First-principles data

RPBE run on isolated Pd adatom on Mo(100) (remark: the same calculation in r2SCAN+rVV10 missed its lab check on metal adatoms) finished: adatom adsorption energy E_ads (gas-phase atom as zero, negative if bound) = -3.902 eV
r²SCAN on r²SCAN+rVV10 geometries run on clean TiN(100) surface, surface Ti atom (bonded to 5 N, and to I of the adsorbate; 0.1 Å below the adsorbate-free surface's top heavy atom; one of 2 alike) beside the adsorbed product of the step SiH2I2 → SiH2I* + I*, adsorption density 0.86 nm⁻² (remark: the program warned about the relaxation's electronic state; the product may have lower forms) finished: Q_Bader of Ti (ground state) = 1.85 e, atoms-in-molecules (AIM) charge on Ti with the core vacancy present and its charge counted = 1.47 e, range (max − min) of Ti 2p3/2 shifts over like atoms in the initial-state approximation = 0.13 eV
ωB97M-V/SMD//B3LYP-D4 with no outer waters run on aqueous [Co(C4H3O6)(H2O)3], octahedral, singlet, ligand bound by 1 alcohol O and 2 carboxyl O, protonated at alcohol O; ligand, in any protonation state: L-tartrate finished: E_HOMO = -9.546 eV, lowest unoccupied molecular orbital (LUMO) energy (state may be diffuse) = -0.037 eV, solvation free energy (continuum model) = -248.2 kJ/mol, molecular dipole moment = 21.65 D
rev-vdW-DF2 run on bare amorphous-InGaZnO₄ surface, band of the rock of CH3 bonded to two Zn (the higher in wavenumber of 2 such; one mode per cell) at the reacting site after the step AlMe2* → AlMe* + Me* (earlier: AlMe3 monomer dissociates at its bond to Me), 1.2 nm² supercell (remark: not checked against measurements; one small patch, and a learned potential made the glass; the product may have lower forms) finished: infrared band strength per cell for out-of-plane polarisation = 0.2 km/mol